DFT results

compound, symmetry, case, method, remark, result
Br2 F1 Y1, No. 194, -, rev-vdW-DF2, -, calculated energy band gap 3.6 eV
Sb1 Se1 Zr1, No. 71, -, PET-OMAD-S (machine-learned potential), -, cell volume per atom 23 Å^3/atom
Ga1 Hf2 Nb1, -, "(110) film, ca. 7 Å thick", LDA, -, calculated energy band gap 0.0 eV
Mg4ScSe5, I4/mmm, -, GGA-PBEsol, -, ΔH_f -1.3 eV atom⁻¹
Ga1 Pd1 Sr1 Zn1, No. 160, "substitutional hafnium impurity at the strontium site (HfSr), 1 in every 8 substituted", HSE, -, energy of substitution 1.7 eV
C1 Cr3 N5 Ti3, No. 156, "neutral chromium vacancy (VCr) (site 1 of 3), calculated in a cell of 48 atoms", PBEsol+DMFT, not the ground state, largest paramagnetic-state d-shell local moment at long times 2.764 μB; largest instantaneous d-electron local moment 3.022 μB
NaBi2TaO6, R3, "W substituting for Ta, 1 in 4", HSE, -, calculated max. energy gap near E_F 2.834 eV; calculated highest occupied to lowest unoccupied eigenvalue gap 1.136 eV; total magnetic moment per cell 1 μB; highest spin moment of any atom 0.728 μB
Ge1 Mg1 P2, No. 122, "substitutional molybdenum impurity at the germanium site (MoGe), 1 in every 10 substituted", r²SCAN, -, unit cell dimension a 5.752 Å; c-axis lattice parameter 10.71 Å; average bond length at the dopant site (4 nearest neighbors) 2.311 Å; relative variation of the volume per atom 0.402 %
Ga5 Ni4 Ru1(110) surface, No. 123, 4.2-Å-thick slab, r²SCAN, -, mean nearest-neighbour distance 2.496 Å; z_max − z_min of the slab's atomic positions 2.430 Å; shortest nearest-neighbor distance 2.467 Å
F1 O3 P1 Sn1, No. 14, "sheet, 1 monolayer", HSE, doubtful: it includes the strain energy of another functional's geometry, ΔH_f -2.1 eV atom⁻¹
Cd3 Mg1 S1 Se1 Te4 Zn2, No. 8, -, SG4, -, calculated energy band gap 0.7 eV
C1 Hf1 N1 Ta1(11-20) surface, No. 166, 6.3-Å-thick slab, GGA-PBEsol, -, DOS near E_F (about ±0.2 eV) 0.467 states/eV per atom